Calculated properties

VSi3C4 [P3m1]
functional: vdW-DF2
N(E) within ~0.2 eV of EF: 0.236 states/eV per atom
spin polarization around the Fermi energy: -15.87 %
maximum atom-resolved spin moment: 0.673 μ_B

ordered CuTe0.5Se0.5 [P-6m2]
functional: PBE+U
N(E) within ~0.2 eV of EF: 0.545 states/eV per atom
average electron speed at the Fermi level: 6.561 10⁵ m/s

cubic Laves phase TiCo2
functional: DFT (PBEsol)
N(E) within ~0.2 eV of EF: 1.357 states/eV per atom
maximum atom-resolved spin moment: 0.000 μ_B
spin polarization around the Fermi energy: -15.85 %

Mo3Co [P4/mmm]
functional: DFT (PBEsol)
N(E) within ~0.2 eV of EF: 1.179 states/eV per atom
average electron speed at the Fermi level: 3.455 10⁵ m/s
spin polarization around the Fermi energy: -15.38 %
maximum atom-resolved spin moment: 1.275 μ_B

Cd2AsI [P3m1]
functional: DFT (r2SCAN)
N(E) within ~0.2 eV of EF: 0.078 states/eV per atom

Co2Ag3Ru [P2/m]
functional: DFT-LDA
N(E) within ~0.2 eV of EF: 1.132 states/eV per atom
spin polarization around the Fermi energy: -51.96 %
maximum atom-resolved spin moment: 1.510 μ_B

In2Au3Sn2 [C2/m], on the lattice of In2Cu3Sn2
functional: AM05
remark: doubtful
N(E) within ~0.2 eV of EF: 0.313 states/eV per atom

ordered Hf0.5Ti1.5AlC [P3m1]
functional: r2SCAN+rVV10
N(E) within ~0.2 eV of EF: 0.329 states/eV per atom

Rb2WF4Cl2 [P4/mmm]
functional: DFT (PBE)
N(E) within ~0.2 eV of EF: 0.908 states/eV per atom

VSi [Amm2], -1% [001] uniaxial strain
functional: DFT (r2SCAN)
N(E) within ~0.2 eV of EF: 0.508 states/eV per atom
average electron speed at the Fermi level: 4.676 10⁵ m/s

B2 CoAl
functional: DFT (PBE)
N(E) within ~0.2 eV of EF: 0.453 states/eV per atom
average electron speed at the Fermi level: 3.059 10⁵ m/s
Voigt–Reuss–Hill shear modulus: 109.3 GPa
isotropic Young's modulus in the Voigt–Reuss–Hill (VRH) scheme: 272.4 GPa
elastic tensor component C11: 272.9 GPa
elastic tensor component C44: 146.3 GPa
expt.: Young's modulus = 300 GPa (B2, 250 K)

La2BiAlO6 [P4/mmm]
functional: DFT (PBE)
remark: doubtful
N(E) within ~0.2 eV of EF: 0.339 states/eV per atom

In4N3P [P3m1]
functional: DFT (PBEsol)
N(E) within ~0.2 eV of EF: 0.100 states/eV per atom

WC-type NbN, -1% [0001] uniaxial strain
functional: DFT (PBEsol)
N(E) within ~0.2 eV of EF: 0.127 states/eV per atom
strain energy: 2.726 meV atom⁻¹
axial stress under uniaxial loading (tensile positive): -7.796 GPa

WReSe4 [P-6m2]
functional: PBE+D3(BJ)
N(E) within ~0.2 eV of EF: 0.562 states/eV per atom

PtSi [P63/mmc]
functional: DFT (PBEsol)
N(E) within ~0.2 eV of EF: 0.369 states/eV per atom
average electron speed at the Fermi level: 8.590 10⁵ m/s